DFT results

Formula  Space group  System  Method  Remark  Result
hexagonal vanadium nitride  P$\bar{6}$m2  Al impurity, element-rich limits at μ$_{i}$ = μ$_{i}$(pure element) or where a vacancy formation energy reaches zero, other compounds neglected  RPBE on r²SCAN geometries  the same calculation in r2SCAN missed its lab check; a structure wasn't relaxed in its final electronic state; this route is in doubt  equilibrium activation energy of diffusion by V vacancies, from its most stable site (V-rich) 6.00 eV; equilibrium activation energy of diffusion by N vacancies, from its most stable site (V-rich) 7.45 eV; equilibrium activation energy of diffusion by V vacancies, from its most stable site (N-rich) 4.05 eV; equilibrium activation energy of diffusion by N vacancies, from its most stable site (N-rich) 13.28 eV
trigonal divanadium nitride  P$\bar{3}$1m  Cu impurity, element-rich limits at μ$_{i}$ = μ$_{i}$(pure element) or where a vacancy formation energy reaches zero, other compounds neglected  RPBE on r²SCAN geometries  the same calculation in r2SCAN missed its lab check  equilibrium activation energy of diffusion by V vacancies, from its most stable site (V-rich) 4.85 eV; equilibrium activation energy of diffusion by V vacancies, from its most stable site (N-rich) 3.58 eV